First-principles data

Formula, Space group, System, Method, Result
Cu3In2, P-3m1, -, DFT (PBEsol), average DOS within approximately ±0.2 eV of the Fermi level 0.239 states/eV per atom; directionally averaged bare plasma frequency 6.888 eV; ab-plane unscreened plasma frequency 7.160 eV; ω_p ∥ c 6.309 eV; ρ_0λ averaged over transport directions 11.65 10⁻¹⁶ Ω m²; basal-plane ρλ 10.78 10⁻¹⁶ Ω m²
SnSeTe, P63mc, -, DFT (LDA), average DOS within approximately ±0.2 eV of the Fermi level 0.401 states/eV per atom
Ag2ZnPbTe4, I-42m, under an applied pressure of 3 GPa, optB88-vdW, average DOS within approximately ±0.2 eV of the Fermi level 0.395 states/eV per atom
NiB, I4_1/amd, -, rev-vdW-DF2, average DOS within approximately ±0.2 eV of the Fermi level 0.591 states/eV per atom; relative energy vs. the Cmcm polymorph 14.17 meV per atom